## Zn3S2Se in P3m1, +3% (0001) biaxial strain
r2SCAN results
mean electron effective mass: 0.17 m_e

## Mg2Pd3O8 in P63mc, +3.38% shear strain between [1-100] and [0001]
r²SCAN+rVV10 results
remark: doubtful: the k-points may have missed a band edge, or a crossing of bands
mean electron effective mass: 1.44 m_e

## NbLi7O6 in R3, +2% (0001) biaxial strain
PBEsol results
remark: doubtful
mean electron effective mass: 2.56 m_e

## GeSi2N4 in Pm, uniaxial strain ε = -1.6% along [001]
PBEsol results
mean electron effective mass: 0.42 m_e

## In2GeHfO7 in Cm
LDA results
mean electron effective mass: 0.36 m_e

## α-quartz SiO2 in P3221, -2.4% biaxial strain in the (0001) plane
PBEsol+D3(BJ) results
mean electron effective mass: 0.68 m_e
measured: SiO2 (amorphous): electron mass 0.5 m_e (film, tunnelling effective mass, thermally grown thin oxide, Fowler-Nordheim tunnelling)

## YSc4N5 in R-3m
r2SCAN results
mean electron effective mass: 0.23 m_e

## orthorhombic TiBaO3, +1.5% (010) biaxial strain
PBEsol results
mean electron effective mass: 0.74 m_e
measured: unstrained TiBaO3 (P4mm): electron mass 6.5 m_e

## B3N2P in Imm2
PBE results
mean electron effective mass: 0.33 m_e

## Ag2Li3F5 in Immm, (001) plane strained biaxially by +1.6%, remaining dimensions unchanged
r2SCAN results
mean electron effective mass: 0.93 m_e

## monoclinic HfO2 in P2_1/c
PBEsol results
mean electron effective mass: 1.26 m_e

## Li2AuCl3 in Cmcm
revPBE+D3 results
mean electron effective mass: 0.69 m_e

## Al3GaS6 in R3
PBE results
mean electron effective mass: 0.73 m_e

## FeBiSc2O6 in Cm
PBE results
mean electron effective mass: 5.09 m_e

## HgAgAsS3 in Cc, -1% (001) biaxial strain
PBE+D3(BJ) results
mean electron effective mass: 0.56 m_e

## TiZrO4 in P-4m2
r²SCAN+rVV10 results
remark: doubtful
mean electron effective mass: 1.18 m_e